HSE06+BSE gives MgCa3F8 (Pm-3m) a n at 589 nm including e–h interaction of 1.560.